[DFT-r2SCAN] Fe5Ni2 [I4/mmm] (remark: the magnetic order is undecided): highest magnetic moment on any atom = 2.97 μB, saturation magnetisation μ_0M_s = 2.19 T, magnitude of the spin polarisation of the Fermi-level density of states = 67 %, E(lowest non-FM order) − E(FM) = 3 meV per magnetic atom
[DFT-r2SCAN] V3Se [I-42m] (remark: the magnetic order is undecided): highest magnetic moment on any atom = 0.24 μB, saturation magnetisation μ_0M_s = 0.08 T, magnitude of the spin polarisation of the Fermi-level density of states = 31 %, E(lowest non-FM order) − E(FM) = 1 meV per magnetic atom
[r2SCAN+U] Na5Mn3Sb2O10 [#1] (remark: the magnetic order is undecided): highest magnetic moment on any atom = 4.23 μB, saturation magnetisation μ_0M_s = 0.24 T, E(lowest non-FM order) − E(FM) = -24 meV per magnetic atom
[DFT-HSE06] calcium manganese tin oxide (CaMnSnO4) [#26]: highest magnetic moment on any atom = 4.28 μB, saturation magnetisation μ_0M_s = 0.00 T, E(lowest non-FM order) − E(FM) = -30 meV per magnetic atom